DFT-HSE06 predicts that BaSrCaH4Cl2 in I4mm has a computed E$_{gap}$ of 3.46 eV. DFT-PBEsol gives a neutral vacant N site ($\mathrm{Va_{N}}$) in Hf$_{7}$Nb$_{2}$N$_{9}$ in Fm$\bar{3}$m, No. 225 a ΔM$_{tot}$ per vacancy of 0.00 μ_B. DFT-r2SCAN predicts that LiSr$_{3}$Ca$_{2}$YMg$_{11}$N$_{12}$ in Cm, No. 8 has a modulus of elasticity of 195 GPa. r2SCAN+rVV10 predicts that the (221) surface of Cd2Be3Se5 in C2 has an E$_{surf}$ of 0.57 J m-2. r2SCAN+rVV10 gives HgBe2Se3 in Cc a hydrogenic donor binding energy of 24.5 meV, an effective donor Bohr radius a$_{D}$ of 25.7 Å and an effective static dielectric constant seen by a point charge of 11.5. RPBE gives a (0001)-oriented surface of Ta$_{2}$PdTe$_{4}$ in P$\bar{3}$m1, No. 164 (slab: large) an adsorption energy of OOH calculated with the RPBE functional of 4.71 eV. DFT-HSE06 predicts that LiCdScS$_{3}$ in R$\bar{3}$m, No. 166 has a computed E$_{gap}$ of 0.00 eV. DFT-r2SCAN predicts that Ba$_{2}$FeTiO$_{6}$ in I4/mmm, No. 139 has a computed E$_{gap}$ of 1.03 eV.